Computed values

Q: What does r²SCAN give for tetragonal In₃BiTe₄ (space group I4/mmm) (remark: without LO-TO splitting)?
A: The highest zone-center phonon frequency is 100 cm⁻¹.

Task: estimate the rev-vdW-DF2 result for tetragonal Zr₄CdGa (space group I422) (uniaxially strained by -1% along [110]).
Answer: density of states within about 0.2 eV of the Fermi level 1.192 states/eV per atom

Task: estimate the PET-MAD-S 1.6 (machine-learned potential) result for rhombohedral YCuSe₂ (space group R3̄m).
Answer: volume 29 Å³ per atom

Q: What does TM give for VS2 (space group Pa-3) (on the lattice of MnS2)?
A: The calculated band gap is 0.2 eV.

Task: estimate the WC result for SrAg2Al2 (space group I4/mmm).
Answer: lowest optical phonon at the zone centre (negative if imaginary) 37.39 cm⁻¹

Q: What does DFT-LDA give for rhombohedral CaPtCu₂ (space group R3m)?
A: The density of states within about 0.2 eV of the Fermi level is 0.363 states/eV per atom and the mean Fermi velocity is 6.433 10⁵ m/s.

Task: estimate the r²SCAN result for triclinic ZnGa₂STe₂Se (space group P1) (+1.6% biaxial strain parallel to (100)) (remark: without LO-TO splitting).
Answer: highest zone-center phonon frequency 310 cm⁻¹

Task: estimate the GGA-PBEsol result for rhombohedral Na₃MnH₆ (space group R3̄) (remark: doubtful: the cell is unstable against strain in DFT).
Answer: elastic constant C11 -27.88 GPa, elastic constant C12 111.2 GPa, elastic constant C13 21.23 GPa, elastic constant C33 64.91 GPa and elastic constant C44 -307.6 GPa

Q: What does r2SCAN+SOC give for orthorhombic MgSi (space group Pnma)?
A: The formation energy is 0.0 eV per atom.

Q: What does HSE give for monoclinic Sb₂Ge₂O₇ (space group C2/m) (under 12 GPa pressure)?
A: The calculated band gap is 2.6 eV.

Q: What does GGA-PBEsol give for trigonal ScLiS₂ (space group P3m1)?
A: The lowest optical phonon at the zone centre (negative if imaginary) is 164.6 cm⁻¹, the mean electronic relative permittivity is 6.192, the long-wavelength refractive index (mean over directions) is 2.488 and the birefringence (extraordinary less ordinary index) is -0.506.

Q: What does GGA-PBEsol give for hexagonal SrCuSi (space group P6₃/mmc)?
A: The resistivity at 300 K is 23 μΩ cm.